DFT results

Formula & Space group & Case & Functional & Remark & Result \\
\hline
MgPbSSe & R3m & (11-20) plane strained biaxially by -2.4%, remaining dimensions unchanged & DFT-PBE & - & CBM effective mass 0.27 m_e \\
tungsten monocarbide & Fm-3m & (110) plane strained biaxially by -1.5%, remaining dimensions unchanged & DFT-PBEsol & without LO-TO splitting & highest phonon wavenumber at q = 0 (without LO–TO splitting) 487 1/cm \\
TaWS4 & P-6m2 & - & optB88-vdW & doubtful: it includes the strain energy of another functional's geometry & enthalpy of formation -1.13 eV/atom \\
S3TeW2 & P-6m2 & P3m1-ordered, unlike-pair fraction 15% & PET-MAD-S 1.6+D3(BJ) (machine-learned potential) & - & V/N 19.5 Å³/atom \\
lead mercury selenide (PbHg6Se7) & R3m & - & DFT-PBE & - & V/N 32.1 Å³/atom \\
Si5GeN8 & Pm & +1.5% uniaxial strain along [100] & HSE06@PBE & - & calculated smallest direct gap 5.643 eV \\
CaB2CrO6 & R-3 & - & DFT-r2SCAN & - & net spin moment 0.20 Bohr magnetons per atom \\
intermetallic Co3Fe & Pm-3m & - & RPBE & - & net spin moment 1.90 Bohr magnetons per atom \\